Computed values

crystal & system & method & remark & result \\
\hline
methylated a-SiO$_{2}$ (SiOCH model) with 2.8 Si-CH$_{3}$ and 1.4 OH per nm² & reaction Ru(PhEt)(Et-chd) → Ru(PhEt)* + Et-chd (Ru(PhEt)(Et-chd) = (1-ethyl-1,4-cyclohexadiene)(ethylbenzene)ruthenium), 1.45 nm² of surface per supercell & HSE06-D3(BJ)//r2SCAN+rVV10 & r2SCAN+rVV10 missed its lab check on barriers; a lower path may exist; from a constrained structure, not a true saddle; one patch of a glass that a learned potential made; the slab may have a lower form & barrier height measured from the adsorbed state 1.82 eV; E$_{TS}$ relative to the separated reactants 0.81 eV \\
H-covered Si(111) with one adatom bound to each topmost Si & etch step (*Si)SiH2(OH) + HCl(g) → *SiH + SiH2Cl(OH)(g) (HCl breaking the last Si-Si back bond), simulation box with 1.15 nm² in-plane area & HSE06-D3(BJ)//r2SCAN+rVV10 with a ωB97M-V cluster correction & r2SCAN+rVV10 missed its lab check on barriers & barrier height ΔE‡ above the adsorbed pre-reaction complex 1.61 eV; TS energy relative to isolated reactants 1.31 eV; E(TS) − E(adsorbed products) 2.38 eV \\